Simulation summary

With r2SCAN meta-GGA, we obtain for the Si vacancy on the Si/Ti-terminated (010) surface of FeB-type TiSi (bulk-truncated surface) (remark: this method missed its lab check on pure metals' adatoms; uses lower magnetic states in which it wasn't relaxed; this ideal face wouldn't be stable in equilibrium) a hopping barrier along [001] of 2.38 eV, a total activation energy of diffusion (E_form + E_mig) in the [001] direction, stoichiometric crystal at 300 °C of 3.70 eV, an energy barrier to migration at right angles to [001] of 1.10 eV and a total activation energy of diffusion (E_form + E_mig), direction perpendicular to [001], stoichiometric crystal at 300 °C of 2.43 eV. Calculations on a vacant Ni site at the Al-terminated (111) facet of NiAl (structure type CsCl) (unreconstructed surface, lowest-energy termination) with GGA-PBEsol (remark: the same calculation in r2SCAN missed its lab check on pure metals' adatoms; this ideal face wouldn't be stable in equilibrium) yield a diffusion barrier Em of 1.91 eV and an activation energy for diffusion (formation + migration), stoichiometric crystal at 300 °C of 2.95 eV. Calculations on interstitial Mo in Al5 Mo1 (R-3c) with r2SCAN meta-GGA (remark: this method missed its lab check on diffusion in compounds; its lowest form is Mo on Al's site plus Al interstitial; a lower path may exist) yield a basal-plane migration energy of 0.95 eV, an Ea for diffusion in the a–b plane, formation energy included, stoichiometric material at 300 °C of 7.42 eV, an Em (⊥ c) from the lowest metastable minimum on the path of 0.72 eV, an activated-state energy for defect transport parallel to the basal plane, measured from the unreconstructed structure of 0.22 eV, an activation energy for migration along [001] of 1.27 eV and a c-axis diffusion activation energy Q, E_f + Em, stoichiometric composition at 300 °C of 7.75 eV. Calculations on diffusion of the interstitial C in bulk θ-CuAl2 with GGA-PBEsol (remark: not checked against measurements) yield a migration activation energy of 0.72 eV. Calculations on migration of the Ge interstitial in 4H-SiC (P63mc) (path: the lowest for long-range travel within one plane, charge +2) with DD-r2SCAN (remark: not checked against measurements) yield a migration barrier Em of 2.14 eV. Calculations on migration of the Pt(Ti)–V(Ti) pair in N1 Ti1 (path: the lowest for long-range travel) with r2SCAN meta-GGA (remark: not checked against measurements) yield a migration barrier Em of 3.70 eV, a volume of migration, defined as +∂Em/∂p of 6.3 Å3, a dE_m/dε for in-plane biaxial strain, (001) plane (ε > 0 in tension, min. over orientations) of -291 meV/%, a strain derivative of the migration barrier for biaxial strain in the (001) plane (tensile positive), maximum over orientations of -128 meV/%, a lowest (signed) strain coefficient of the migration energy among orientations, under uniaxial tension along [100] of -119 meV/% and a largest (most positive) strain coefficient of the migration energy among orientations, under uniaxial tension along [100] of 14 meV/%. With optB86b-vdW on r2SCAN geometries, we obtain for migration of the Mn interstitial in N1 Ti2 (P42/mnm) (remark: not checked against measurements) an activation energy for migration in the [001] direction of 0.25 eV and an E_sol of Mn at the highest saddle point (μ_Mn = E_bulk) of 3.73 eV. With HSE06 hybrid DFT, we obtain for migration of the Cl(O)–V(O) pair in zircon (ZrSiO4) (path: the lowest for long-range travel, charge +3) (remark: not checked against measurements) a migration barrier Em of 3.39 eV, a volume of migration, defined as +∂Em/∂p of 4.0 Å3, a biaxial strain sensitivity of the activation energy for migration, (001) plane, tension positive of -33 meV/%, a lowest (signed) strain coefficient of the migration energy among orientations, under uniaxial tension along [100] of -150 meV/% and a largest (most positive) strain coefficient of the migration energy among orientations, under uniaxial tension along [100] of 118 meV/%. With RPBE on r2SCAN geometries, we obtain for migration of the Au interstitial in N1 W1 (Pm-3m) (remark: not checked against measurements) a migration barrier in all three dimensions of 3.39 eV and an E_sol of Au at the highest saddle point (μ_Au = E_bulk) of 8.75 eV. With r2SCAN meta-GGA, we obtain for migration of the Br interstitial in bixbyite In2O3 (Ia-3) (path: the lowest for long-range travel, charge +1) (remark: not checked against measurements) a migration barrier Em of 1.10 eV. Calculations on migration of the F interstitial in rutile SnO2 (path: the lowest for long-range travel along one line, charge -1) with GGA-PBEsol (remark: not checked against measurements) yield a migration barrier Em of 0.11 eV, a volume of migration, defined as +∂Em/∂p of 0.7 Å3, a biaxial strain sensitivity of the activation energy for migration, (001) plane, tension positive of -8 meV/%, a lowest (signed) strain coefficient of the migration energy among orientations, under uniaxial tension along [100] of -38 meV/% and a largest (most positive) strain coefficient of the migration energy among orientations, under uniaxial tension along [100] of 35 meV/%. Calculations on Rh on Si's site paired with one Si vacancy in RhSi (P213) with RPBE (remark: the same calculation in r2SCAN missed its lab check on diffusion in compounds) yield a migration barrier Em of 0.88 eV and an activation energy for diffusion (formation + migration), stoichiometric crystal at 300 °C of 3.61 eV. With r2SCAN meta-GGA, we obtain for the Al vacancy on Al/Lu-terminated C15 Al2Lu(110) (unreconstructed surface, lowest-energy termination) (remark: this method missed its lab check on pure metals' adatoms; its lowest form is Al vacancy plus Al on Lu's site plus Lu on Al's site; uses lower magnetic states in which it wasn't relaxed; a lower electronic state may exist; this ideal face wouldn't be stable in equilibrium) a hopping barrier along [-110] of 1.00 eV, a total activation energy of diffusion (E_form + E_mig) in the [-110] direction, stoichiometric crystal at 300 °C of 1.78 eV and a hopping barrier along [-110] measured from the deepest metastable state on the hop path of 0.90 eV. Calculations on Zn migration by the vacancy mechanism in TiAl3 (I4/mmm) (on Al's site, paired with a vacancy of Al) with optB86b-vdW on r2SCAN geometries (remark: not checked against measurements; an upper bound; activation energies built on it missed their lab check) yield an Em in the (001) plane of 0.94 eV, an upper bound on the migration barrier for three-dimensional diffusion of 1.35 eV and a highest saddle-point energy for solute jumps, relative to the most stable solute–vacancy pair of 0.94 eV. With GGA-PBEsol, we obtain for the Al adatom on Al-terminated CsCl-type ScAl(100) (ideal cut, lowest-energy termination) (remark: the same calculation in r2SCAN missed its lab check on pure metals' adatoms) a diffusion barrier Em of 0.25 eV and an activation energy for diffusion (formation + migration), stoichiometric crystal at 300 °C of 1.31 eV. Calculations on migration of the Cu interstitial in Al1 C1 V2 (P63/mmc) with RPBE on r2SCAN geometries (remark: not checked against measurements) yield an Em in the (001) plane of 0.63 eV, an upper bound on the migration barrier for three-dimensional diffusion of 6.82 eV and an E_sol of Cu at the highest saddle point (μ_Cu = E_bulk) of 2.69 eV. With RPBE, we obtain for diffusion of the Si self-interstitial along the Σ3 (112)[1-10] symmetric tilt grain boundary in fluorite CoSi2 (remark: not checked against measurements; the defect's lowest form includes an antisite, and might come apart) a migration barrier Em, [1-10] direction of 0.48 eV, a migration barrier Em, [11-1] direction of 1.45 eV, a migration barrier along the easiest direction, referenced to bulk of -2.14 eV and a migration barrier in the easiest direction minus the bulk's, plus the segregation energy of -2.39 eV. Calculations on P migration by the interstitial mechanism in monoclinic HfO2 (P21/c) (path: the lowest for long-range travel within one plane, charge -1) with HSE06 hybrid DFT (remark: not checked against measurements) yield a migration barrier Em of 1.48 eV, a volume of migration, defined as +∂Em/∂p of 13.7 Å3, a biaxial strain sensitivity of the activation energy for migration, (001) plane, tension positive of -125 meV/% and a change in migration barrier per unit tensile strain, uniaxial stress along [100] of -152 meV/%. Calculations on lithium-on-aluminum-site plus aluminum monovacancy pair in Al1 Li1 (Fd-3m) with r2SCAN meta-GGA (remark: this method missed its lab check on diffusion in compounds; its lowest form is Li vacancy plus 2 × Li on Al's site) yield a migration barrier Em of 1.36 eV, an Em relative to the lowest metastable minimum on the path of 1.19 eV and an Esp − E_unrec, saddle point minus unreconstructed defect of 1.01 eV. Calculations on Ru on Al's site paired with one Al vacancy in Ru2Al3 (I4/mmm) with RPBE (remark: the same calculation in r2SCAN missed its lab check on diffusion in compounds; its lowest form is Ru vacancy plus 2 × Ru on Al's site; uses lower magnetic states in which it wasn't relaxed) yield a basal-plane migration energy of 1.07 eV, an Ea for diffusion in the a–b plane, formation energy included, stoichiometric material at 300 °C of 4.21 eV, an Em (⊥ c) from the lowest metastable minimum on the path of 0.80 eV and an activated-state energy for defect transport parallel to the basal plane, measured from the unreconstructed structure of 0.74 eV. With optB86b-vdW on r2SCAN geometries, we obtain for migration of the Al interstitial in Mo2 N1 (I41/amd) (remark: not checked against measurements; the host's order may not be its lowest; the perfect host can distort, which makes this less sure; a lower, rearranged form of the interstitial may be missing; a lower, disordered structure isn't counted) a migration barrier in all three dimensions of 0.67 eV, an E_sol of Al at the highest saddle point (μ_Al = E_bulk) of 5.45 eV, an energy of the true interstitial relative to the lowest-energy configuration, in which it occupies a host site of 0.00 eV and an interstitial migration energy Em along a path that never takes a substitutional site of 0.67 eV. With r2SCAN meta-GGA, we obtain for Au migration by the vacancy mechanism in RuAl (Pm-3m) (on Ru's site, paired with a vacancy of Ru) (remark: not checked against measurements; an upper bound; activation energies built on it missed their lab check) a migration barrier in all three dimensions of 2.38 eV and a highest saddle-point energy for solute jumps, relative to the most stable solute–vacancy pair of 1.95 eV. With RPBE, we obtain for osmium-on-silicon-site plus silicon monovacancy pair in Os1 Si1 (Pm-3m) (remark: the same calculation in r2SCAN missed its lab check on diffusion in compounds; uses lower magnetic states in which it wasn't relaxed) a migration barrier Em of 1.54 eV and an activation energy for diffusion (formation + migration), stoichiometric crystal at 300 °C of 6.05 eV. With r2SCAN meta-GGA, we obtain for diffusion of the Al self-interstitial along the coincidence interface of IrAl(110) with Ta-terminated WC-type TaN(0001) (9:16 supercell match, relative rotation 5.9°, with the strain (-0.4% and -4.2%) applied to TaN) (remark: this method missed its lab check; an idealized interface) a migration barrier Em, [001] direction of 1.82 eV, a migration barrier Em, [1-10] direction of 1.82 eV, a migration barrier along the easiest direction, referenced to bulk of 1.23 eV and a migration barrier in the easiest direction minus the bulk's, plus the segregation energy of -2.88 eV.